DFT results

| Compound | Symmetry | Theory | Remark | Energy of mixing from RbCl and RbF in the Fm-3m structure [meV/atom] |
|---|---|---|---|---|
| Rb2ClF | P4/mmm, #123 | PBEsol+D3 | doubtful: the cell and its end members may not have kept one structure | 111.7 |